Calculated properties

Within PBEsol ΔSCF on r2SCAN+rVV10 geometries, a surface Co atom (bonded to 9 Co, and to O and C of the adsorbate; level with the adsorbate-free surface's top heavy atom; one of 2 alike) beside reacted Mo(CO)6 (split into C5MoO5 (on Co) and CO (on Co)) on pristine Co(0001) (adsorbate coverage of 1.19 per nm²) (remark: its lab check passed, but had no case like this; its calibration, in a metal, may not carry over; other products may be lower; about the mean of a spin-split line) is found to have a core-level Co 2p3/2 binding energy (from the Fermi level, calibrated to one measured line) of 778.19 eV.